{"compound": "cubic BAs", "space_group": "F-43m", "system": "K on B's site", "method": "HSE06 hybrid DFT", "remark": "not converged with the cell's size; unreliable, as a larger cell changes the relaxation energy greatly", "Franck-Condon shift d_FC for capture of a hole by a center of charge -1 [eV]": 0.20, "average phonon energy for hole capture in charge state -1 [meV]": 42}
{"compound": "hydroxylated tetragonal SrTiO3(001) (SrO termination, reconstructed) with Sr-Sr bridging OH and lattice OH, after adsorbing 5.0 HF per nm²", "system": "simulation cell with a 1.21 nm² cross-section parallel to the surface", "method": "r²SCAN+rVV10", "remark": "a rebuilt layer, which a real surface needn't reach", "mean Bader charge of added H bonded to 1 O [e]": 0.63, "mean length of the H-O bonds formed by added H with O coordination number 1 [Å]": 0.988}
{"compound": "the reaction SiHI* → SiH* + I* on Si-terminated HfSi(210) (axes b < c < a)", "method": "optB88-vdW//rev-vdW-DF2", "remark": "the same calculation in rev-vdW-DF2 missed its lab check", "forward activation barrier from the adsorbed reactant [eV]": 0.08}
{"compound": "amorphous In-Ga-O with In:Ga = 2:1", "system": "O atom (of a hydroxyl; neighbours In at 2.24 Å (which has 5 O), In at 2.29 Å (6 O), In at 2.37 Å (6 O); H at 0.982 Å; 0.98 Å from the defect) at interstitial H (charge -1; as a hydroxyl; nearest metals In at 2.4 Å, In at 2.5 Å, In at 2.5 Å, In at 2.9 Å and Ga at 3.2 Å)", "method": "LAK on r²SCAN geometries", "remark": "such values missed their lab check; a learned potential made the glass; it may ionize in a larger cell; metals trap two of the electrons, and in HSE06 such forms are almost never as stable as charge +1; includes a lasting rearrangement of the glass; the sign means little, as η is near 1", "¹⁷O C_Q [MHz]": -4.89, "asymmetry parameter η of the electric field gradient tensor": 0.92}